Calculated properties

P-1 In4Sn3O12(001) on Fm-3m Na2Se(111) by r2SCAN+rVV10 with HSE06 band edges → valence band offset ΔE$_{v}$ (positive if lower in Na$_{2}$Se) -1.42 eV, conduction band offset ΔE$_{c}$ (positive if lower in Na$_{2}$Se) -1.59 eV
I-42d CuGaS2(110) on P-1 In4Sn3O12(100), fit 2 by r2SCAN+rVV10 with HSE06 band edges → valence band offset ΔE$_{v}$ (positive if lower in In$_{4}$Sn$_{3}$O$_{12}$) 2.42 eV, conduction band offset ΔE$_{c}$ (positive if lower in In$_{4}$Sn$_{3}$O$_{12}$) 1.83 eV
Pnma SnSe(100) on Fd-3m Ge(111) by r2SCAN+rVV10 with HSE06 band edges → valence band offset ΔE$_{v}$ (positive if lower in Ge) -0.833 eV, conduction band offset ΔE$_{c}$ (positive if lower in Ge) -0.521 eV
CdSnAs$_{2}$(110) with a cubic CdSe(110) overlayer by r2SCAN+rVV10 with HSE06 band edges → valence band offset ΔE$_{v}$ (positive if lower in CdSnAs$_{2}$) -0.846 eV, conduction band offset ΔE$_{c}$ (positive if lower in CdSnAs$_{2}$) 0.352 eV
MgGeP$_{2}$(001) with an Ag$_{3}$PO$_{4}$(100) overlayer by r2SCAN+rVV10 with HSE06 band edges → valence band offset ΔE$_{v}$ (positive if lower in MgGeP$_{2}$) -0.210 eV, conduction band offset ΔE$_{c}$ (positive if lower in MgGeP$_{2}$) -0.526 eV
Ge(111) with an AgCd$_{2}$GaS$_{4}$(010) overlayer by r2SCAN+rVV10 with HSE06 band edges → valence band offset ΔE$_{v}$ (positive if lower in Ge) -1.73 eV, conduction band offset ΔE$_{c}$ (positive if lower in Ge) -0.176 eV
MoSe$_{2}$(0001) with a CuInSe$_{2}$(101) overlayer by r2SCAN+rVV10 with HSE06 band edges → valence band offset ΔE$_{v}$ (positive if lower in MoSe$_{2}$) 0.0506 eV, conduction band offset ΔE$_{c}$ (positive if lower in MoSe$_{2}$) -0.609 eV
R3m MoS2(0001) on P63mc CdS(0001)B, fit 2 by r2SCAN+rVV10 with HSE06 band edges → valence band offset ΔE$_{v}$ (positive if lower in CdS) -0.0445 eV, conduction band offset ΔE$_{c}$ (positive if lower in CdS) -0.825 eV
K$_{2}$PtS$_{2}$(011) with a MgCl$_{2}$(0001) overlayer by r2SCAN+rVV10 with HSE06 band edges → valence band offset ΔE$_{v}$ (positive if lower in K$_{2}$PtS$_{2}$) -5.30 eV, conduction band offset ΔE$_{c}$ (positive if lower in K$_{2}$PtS$_{2}$) -0.706 eV
InP(100) with a Ba$_{2}$ZnO$_{3}$(001) overlayer, coincidence cell 2 by r2SCAN+rVV10 with HSE06 band edges → valence band offset ΔE$_{v}$ (positive if lower in InP) -2.14 eV, conduction band offset ΔE$_{c}$ (positive if lower in InP) 0.948 eV
Pnma Sb2S3(100) on P42/mnm CoF2(100) by r2SCAN+rVV10 with HSE06 band edges → valence band offset ΔE$_{v}$ (positive if lower in CoF$_{2}$) 0.995 eV, conduction band offset ΔE$_{c}$ (positive if lower in CoF$_{2}$) -2.19 eV
tetragonal BaTiO$_{3}$(110) with an AlWO$_{4}$(20-1) overlayer by r2SCAN+rVV10 with HSE06 band edges → valence band offset ΔE$_{v}$ (positive if lower in BaTiO$_{3}$) 0.258 eV, conduction band offset ΔE$_{c}$ (positive if lower in BaTiO$_{3}$) -0.697 eV
MgO(100) with a CuAlTe$_{2}$(001) overlayer by r2SCAN+rVV10 with HSE06 band edges → valence band offset ΔE$_{v}$ (positive if lower in MgO) 0.733 eV, conduction band offset ΔE$_{c}$ (positive if lower in MgO) -3.85 eV
RbHoO$_{2}$(0001) with a GeS(100) overlayer by r2SCAN+rVV10 with HSE06 band edges (remark: 4f levels left out) → valence band offset ΔE$_{v}$ (positive if lower in RbHoO$_{2}$) -0.589 eV, conduction band offset ΔE$_{c}$ (positive if lower in RbHoO$_{2}$) -3.96 eV
ErNiSb(110) with a NdPO$_{4}$(001) overlayer by r2SCAN+rVV10 with HSE06 band edges (remark: 4f levels left out) → valence band offset ΔE$_{v}$ (positive if lower in ErNiSb) -4.85 eV, conduction band offset ΔE$_{c}$ (positive if lower in ErNiSb) 2.27 eV
P-4m2 InGaAs2(100) [zincblende (110)] on F-43m VFeSb(110) by r2SCAN+rVV10 with HSE06 band edges → valence band offset ΔE$_{v}$ (positive if lower in VFeSb) -0.231 eV, conduction band offset ΔE$_{c}$ (positive if lower in VFeSb) -1.12 eV
PbTe(100) with a RbCl(100) overlayer by r2SCAN+rVV10 with HSE06 band edges → valence band offset ΔE$_{v}$ (positive if lower in PbTe) -3.07 eV, conduction band offset ΔE$_{c}$ (positive if lower in PbTe) 2.84 eV
Ge(111) with a ScAlN$_{2}$(010) [wurtzite (10-10)] overlayer, coincidence cell 3 by r2SCAN+rVV10 with HSE06 band edges → valence band offset ΔE$_{v}$ (positive if lower in Ge) -2.65 eV, conduction band offset ΔE$_{c}$ (positive if lower in Ge) 0.885 eV
P42/mnm MgF2(100) on R-3m NiBr2(0001) by r2SCAN+rVV10 with HSE06 band edges → valence band offset ΔE$_{v}$ (positive if lower in NiBr$_{2}$) -3.97 eV, conduction band offset ΔE$_{c}$ (positive if lower in NiBr$_{2}$) 2.38 eV
GaP(110) with a RuSi(110) overlayer by r2SCAN+rVV10 with HSE06 band edges → valence band offset ΔE$_{v}$ (positive if lower in GaP) 0.979 eV, conduction band offset ΔE$_{c}$ (positive if lower in GaP) -0.537 eV
Ca$_{4}$Bi$_{2}$O(001) with a KBr(100) overlayer by r2SCAN+rVV10 with HSE06 band edges → valence band offset ΔE$_{v}$ (positive if lower in Ca$_{4}$Bi$_{2}$O) -4.42 eV, conduction band offset ΔE$_{c}$ (positive if lower in Ca$_{4}$Bi$_{2}$O) 0.173 eV
YCuS$_{2}$(100) with a SrSnO$_{3}$(010) overlayer by r2SCAN+rVV10 with HSE06 band edges → valence band offset ΔE$_{v}$ (positive if lower in YCuS$_{2}$) -2.66 eV, conduction band offset ΔE$_{c}$ (positive if lower in YCuS$_{2}$) -1.74 eV
Bi$_{2}$Se$_{3}$(0001) with a hexagonal CdSe(10-10) overlayer by r2SCAN+rVV10 with HSE06 band edges → valence band offset ΔE$_{v}$ (positive if lower in Bi$_{2}$Se$_{3}$) 0.128 eV, conduction band offset ΔE$_{c}$ (positive if lower in Bi$_{2}$Se$_{3}$) 1.36 eV
Ge(100) with a LiC(101) overlayer, coincidence cell 3 by r2SCAN+rVV10 with HSE06 band edges → valence band offset ΔE$_{v}$ (positive if lower in Ge) -3.70 eV, conduction band offset ΔE$_{c}$ (positive if lower in Ge) 0.277 eV
Ba$_{2}$ZrO$_{4}$(001) with a rhombohedral CuAlO$_{2}$(01-12) overlayer by r2SCAN+rVV10 with HSE06 band edges → valence band offset ΔE$_{v}$ (positive if lower in Ba$_{2}$ZrO$_{4}$) 1.45 eV, conduction band offset ΔE$_{c}$ (positive if lower in Ba$_{2}$ZrO$_{4}$) 0.335 eV
AlInAs$_{2}$(112) [zincblende (110)] with a Dy$_{2}$O$_{3}$(110) overlayer by r2SCAN+rVV10 with HSE06 band edges (remark: 4f levels left out) → valence band offset ΔE$_{v}$ (positive if lower in AlInAs$_{2}$) -2.29 eV, conduction band offset ΔE$_{c}$ (positive if lower in AlInAs$_{2}$) 1.80 eV
Mg$_{2}$NF(001) with a Ge(100) overlayer by r2SCAN+rVV10 with HSE06 band edges → valence band offset ΔE$_{v}$ (positive if lower in Mg$_{2}$NF) 2.82 eV, conduction band offset ΔE$_{c}$ (positive if lower in Mg$_{2}$NF) -0.181 eV
F-43m ZnSe(110) on P-3m1 Rb2PtC2(10-10) by r2SCAN+rVV10 with HSE06 band edges → valence band offset ΔE$_{v}$ (positive if lower in Rb$_{2}$PtC$_{2}$) -2.60 eV, conduction band offset ΔE$_{c}$ (positive if lower in Rb$_{2}$PtC$_{2}$) -1.75 eV
SnO$_{2}$(110) with an AlInP$_{2}$(100) [zincblende (110)] overlayer, coincidence cell 3 by r2SCAN+rVV10 with HSE06 band edges → valence band offset ΔE$_{v}$ (positive if lower in SnO$_{2}$) 2.44 eV, conduction band offset ΔE$_{c}$ (positive if lower in SnO$_{2}$) 1.77 eV
SrBi$_{2}$O$_{4}$(100) with a BeS(110) overlayer by r2SCAN+rVV10 with HSE06 band edges → valence band offset ΔE$_{v}$ (positive if lower in SrBi$_{2}$O$_{4}$) 0.287 eV, conduction band offset ΔE$_{c}$ (positive if lower in SrBi$_{2}$O$_{4}$) 0.832 eV
InS(100) with a La$_{2}$Hf$_{2}$O$_{7}$(110) overlayer by r2SCAN+rVV10 with HSE06 band edges → valence band offset ΔE$_{v}$ (positive if lower in InS) -1.30 eV, conduction band offset ΔE$_{c}$ (positive if lower in InS) 2.72 eV
RbSmS$_{2}$(11-20) with a MgCN$_{2}$(11-20) overlayer, coincidence cell 2 by r2SCAN+rVV10 with HSE06 band edges (remark: 4f levels left out) → valence band offset ΔE$_{v}$ (positive if lower in RbSmS$_{2}$) -0.404 eV, conduction band offset ΔE$_{c}$ (positive if lower in RbSmS$_{2}$) 1.53 eV